First-principles data

LaBa2NbO6 [P4/mmm] by PBEsol -> formation energy -3.0 eV atom⁻¹
V4Cu2C [Fd-3m] by PBE -> unit cell dimension a 11.02 Å